First-principles data

* Ti2N (P42/mnm), Ar trapped at a vacancy of Ti, Ar next to 4 N and 5 Ti: r2SCAN+rVV10 on rescaled r2SCAN geometries (remark: not checked against measurements) binding energy of interstitial argon to the vacancy excluding ZPE (positive for attraction) 3.71 eV, trapping energy of interstitial argon at the vacancy (positive if trapping is favourable, including r2SCAN zero-point energy) 3.72 eV
* Ti₅Si₃ (P6₃/mcm, No. 193), bound Ar–vacancy pair, with the vacancy on the Ti site,, most stable of the nonequivalent Ti vacancy sites, Ar with 5 Ti and 3 Si neighbors: PBEsol on rescaled r2SCAN geometries (remark: not checked against measurements; includes the vacancy's move to another kind of site) binding energy of interstitial argon to the vacancy excluding ZPE (positive for attraction) 0.80 eV, trapping energy of interstitial argon at the vacancy (positive if trapping is favourable, including r2SCAN zero-point energy) 0.81 eV